First-principles data

At the rev-vdW-DF2 level, TaMo2Si3 [Amm2] shows a density of states within about 0.2 eV of the Fermi energy of 0.525 states/eV per atom. At the r2SCAN+rVV10 level, WVNb [I4mm] (with the lattice vectors of VCrW) shows a density of states within about 0.2 eV of the Fermi energy of 0.768 states/eV per atom and a ⟨vF⟩ of 5.902 10⁵ m/s. At the r2SCAN meta-GGA level, NbHfO4 [I-4m2] shows a density of states within about 0.2 eV of the Fermi energy of 0.835 states/eV per atom, an orientationally averaged unscreened plasma frequency of 2.022 eV, an ωp (basal plane) of 2.443 eV, an orientationally averaged ρλ figure of merit of 19.03 10⁻¹⁶ Ω m² and a basal-plane ρλ of 13.60 10⁻¹⁶ Ω m². At the HSE06 hybrid DFT level, Ru5Ta [Cmmm] (with the lattice vectors of TaNi5) shows a density of states within about 0.2 eV of the Fermi energy of 0.602 states/eV per atom. At the N12 level, InTiHf3 [Imm2] ([100] axis strained by +3%, remaining dimensions unchanged) shows a density of states within about 0.2 eV of the Fermi energy of 1.303 states/eV per atom, an energy relative to the unstrained structure of 8.297 meV atom⁻¹ and a longitudinal stress in uniaxial tension (+) or compression (−) of 4.553 GPa. At the DFT-LDA level, NbCu3 [P4/mmm] shows a density of states within about 0.2 eV of the Fermi energy of 0.533 states/eV per atom and a ⟨vF⟩ of 5.219 10⁵ m/s. According to HSE12s, AlCuMg [I4mm] (remark: doubtful: the k-mesh, or the interpolation on it, may be too coarse) has a density of states within about 0.2 eV of the Fermi energy of 0.266 states/eV per atom and a ⟨vF⟩ of 11.17 10⁵ m/s. At the rMS-RPBEl level, cubic NbBaO3 shows a density of states within about 0.2 eV of the Fermi energy of 0.253 states/eV per atom. At the TM level, MgTaN2 [I41/amd] shows a density of states within about 0.2 eV of the Fermi energy of 0.211 states/eV per atom. According to DFT (PBEsol), MnMo2Ti [F-43m] (with the lattice vectors of WMo2Mn) has a density of states within about 0.2 eV of the Fermi energy of 0.722 states/eV per atom and a ⟨vF⟩ of 4.050 10⁵ m/s. At the BLYP level, CuHfGe [P4/nmm] shows a density of states within about 0.2 eV of the Fermi energy of 0.344 states/eV per atom. At the DFT-LDA level, WC-type niobium mononitride (shear strain of +1.5% between the [11-20] and [1-100] directions) shows a density of states within about 0.2 eV of the Fermi energy of 0.127 states/eV per atom. At the r2SCAN+rVV10 level, WTi3 [Cmcm] shows a density of states within about 0.2 eV of the Fermi energy of 1.399 states/eV per atom. According to r2SCAN+rVV10, Al3CoTa2 [R-3m] has a density of states within about 0.2 eV of the Fermi energy of 0.740 states/eV per atom. According to r2SCAN+rVV10, NiLaMgSi2 [I-4m2] has a density of states within about 0.2 eV of the Fermi energy of 0.290 states/eV per atom. According to DFT-LDA, L12 MnNi3 (with the lattice vectors of Ni3Pd) has a density of states within about 0.2 eV of the Fermi energy of 1.281 states/eV per atom, a spin polarization P close to the Fermi level of 15.04 % and a maximum spin magnetic moment on a single atom of 3.021 μB. Experimentally, unstrained MnNi3 (Pm-3m) has an ordered moment of 3.18 μB (for Mn, ordered alloy, average Mn moment).